DFT results

When Rh<sub>4</sub>Cr [I4/m] (-0.5% uniaxial strain parallel to [100]) is calculated with MGGAC, the DOS within ~0.2 eV of E<sub>F</sub> is 0.948 states/eV per atom, the spin polarisation in the vicinity of the Fermi level is 24.50 % and the maximum site-projected spin moment is 3.055 μ_B.
When Zn<sub>5</sub>HgS<sub>4</sub>Te<sub>2</sub> [Cm] is calculated with Stillinger-Weber (force field), the lowest q = 0 optical phonon frequency ν<sub>opt</sub> (minus sign if imaginary) is 61.53 cm^-1.